Al3ScN4 [P-43m], +1.6% uniaxial strain along [110], other dimensions held by PET-MAD-S 1.6+D3(BJ) (machine-learned potential) → strain energy 2.908 meV per atom, uniaxial tensile stress (negative in compression) 5.147 GPa
Co$_9$PtNi$_2$ [P4/mmm, #123], ε$_{biax}$ = +4.5% in the (001) plane by DFT (PBEsol) (remark: doubtful) → strain energy 31.38 meV per atom